First-principles data

According to PET-OMat-S (machine-learned potential), PbSn₄HgSe₆ (lead tin mercury selenide) in P2/m, monoclinic has a shear modulus (Hill average) of 12.17 GPa, a Young's modulus (Hill average) of 33.57 GPa, a Poisson's ratio (Hill average) of 0.379, a longitudinal speed of sound in a polycrystal of 3.036 km/s, a transverse speed of sound in a polycrystal of 1.339 km/s and an elastic Debye temperature of 148.8 K.